First-principles data

| Compound | Symmetry | Case | Functional | Lattice parameter a [Å] | Lattice parameter c [Å] | Density [g/cm3] | Mean nearest-neighbour distance [Å] | Shortest Cu–X distance (X in the first shell) [Å] | Maximum distance from Cu to its first-shell neighbors [Å] |
|---|---|---|---|---|---|---|---|---|---|
| rhombohedral WCu | R3̄m, No. 166 | -1.5% biaxial strain in the (0001) plane | GGA-PBEsol | 2.637 | 13.57 | 15.08 | 2.637 | 2.637 | 2.726 |